DFT results

| crystal | space group | case | functional | lowest optical phonon at the zone centre (negative if imaginary) [cm⁻¹] |
|---|---|---|---|---|
| Cd4Sr2Ba2Si3Ge | I4mm | in the Ba2Sr2Mg4Si3Ge lattice | PBEsol | 64.47 |
| Lu2Si2O7 | Fd-3m | - | r²SCAN | 43.44 |